{"formula": "ordered PtS0.2Se1.8", "sg": "P3m1", "case": "neutral selenium vacancy (site 2 of 9), calculated in a cell of 60 atoms", "xc": "HSE06+D3(BJ)", "density of states within about 0.4 eV of the Fermi energy [states/eV per atom]": 0.156}